Computed values

compound; space group; system; method; result
tetragonal PdF2; -; -; DFT (r2SCAN); density of states N(E) averaged over approximately E_F ± 0.2 eV 0.783 states/eV per atom
BiRuO3; P4mm; -; DFT-PBE; density of states N(E) averaged over approximately E_F ± 0.2 eV 0.482 states/eV per atom
Ti2Zr2MoC5; R3m; -; RPBE; density of states N(E) averaged over approximately E_F ± 0.2 eV 0.253 states/eV per atom
CuSn3; P63/mmc; -; DFT-PBEsol; density of states N(E) averaged over approximately E_F ± 0.2 eV 0.575 states/eV per atom
NbW2Si6; C222; +1% uniaxial strain along [100]; DFT (r2SCAN); "density of states N(E) averaged over approximately E_F ± 0.2 eV 0.230 states/eV per atom; E_strained − E_unstrained 1.646 meV per atom; uniaxial normal stress (compression negative) 3.733 GPa"
ZrMoCN; P3m1; -; DFT (LDA); "density of states N(E) averaged over approximately E_F ± 0.2 eV 0.757 states/eV per atom; Fermi-surface average of v_F 2.854 10⁵ m/s"
HfWO4; P4/mmm; +3% biaxial strain in the (110) plane; DFT-PBE; "density of states N(E) averaged over approximately E_F ± 0.2 eV 0.923 states/eV per atom; E_strained − E_unstrained 32.56 meV per atom; mean in-plane stress (negative in compression) 15.40 GPa"
Pb5As; R32; on the lattice of Pb5Sb; DFT-PBE; density of states N(E) averaged over approximately E_F ± 0.2 eV 0.585 states/eV per atom